## H2O(ads) on O-precovered Ir(211) with an O areal density of 9.1 × 10^14 cm⁻², supercell area of 1.09 nm²
rev-vdW-DF2 results
remark: the layer has a lower arrangement that the search missed; the search may have missed a lower arrangement of the layer
shortest bond from adsorbate O to surface Ir: 2.20 Å
longest O-H bond length within the adsorbate: 1.02 Å